crystal  space group  method  result
Ba2AuGaP  P21/m  r2SCAN+rVV10  number of electrons in occupied 4p states per Ga atom 2.6; number of electrons in occupied 3p states per P atom 4.6; normalized first moment of the occupied P 3p projected density of states about EF -2.48 eV
SrIrPtGe2  #129  r²SCAN  number of electrons in occupied 4p states per Ge atom 2.9; normalized first moment of the occupied Ge 4p projected density of states about EF -3.83 eV
Na2MnAlS4  #82  r²SCAN  number of electrons in occupied 3d states per Mn atom 5.3; occupied Mn 3d band centre relative to the VBM -2.63 eV; number of electrons in occupied 3p states per Al atom 1.7; number of electrons in occupied 3p states per S atom 4.9; occupied S 3p band centre relative to the VBM -2.03 eV
K3Sc3ZrTe8  #166  r2SCAN+rVV10  number of electrons in occupied 3p states per K atom 6.0; occupied K 3p band centre relative to the VBM -14.37 eV; number of electrons in occupied 3d states per Sc atom 1.7; number of electrons in occupied 4d states per Zr atom 2.7; number of electrons in occupied 5s states per Te atom 1.8; occupied Te 5s band centre relative to the VBM -10.70 eV